Computed values

[HSE06-D3(BJ)//r2SCAN+rVV10 with a ωB97M-V cluster correction] hydrogen-passivated Si(100)-2×1 surface with one hydrogen atom on each dimer atom, etch step (*Si)2(*SiH)Si(CH3) + H2O(g) → (*Si)2Si(CH3)(OH) + *SiH2 (H2O breaking the Si-Si dimer bond), lateral cell size: 1.18 nm² (remark: not checked against measurements): adsorption energy before reaction (negative if bound) = -0.18 eV, reaction energy (from the separated reactants to the product) = -0.80 eV